r2SCAN gives Ni5ZnGa2 intermetallic (space group Cmmm, orthorhombic) a W_ad on GaN(10−10) (r2SCAN) of 1.77 J/m2.
r2SCAN predicts that HfRu2PdIn2 intermetallic (space group P4/mmm, tetragonal) (partner: GaN(10-10)) has a W_ad on GaN(10−10) (r2SCAN) of 1.65 J/m2 and a W_adh/(2γ_film) on GaN(10−10) calculated with r²SCAN of 0.57.
r2SCAN gives CaTa4N3 (calcium tantalum nitride) (space group R-3m, rhombohedral) (partner: GaN(10-10)) a W_ad on GaN(10−10) (r2SCAN) of 1.78 J/m2, a W_adh/(2γ_film) on GaN(10−10) calculated with r²SCAN of 0.51 and a γ_int with GaN(10−10) (r²SCAN) of 1.81 J/m2.